[DFT-r2SCAN] pyrite-type CdSe2 (space group Pa-3): cell parameter a = 6.682 angstrom [lab value: a = 6.615 Å (pyrite type, high-pressure phase)]
[r2SCAN+D3(BJ)] trigonal I2La2Pb (space group P-3m1, No. 164): cell parameter a = 4.655 angstrom, lattice parameter c = 10.88 angstrom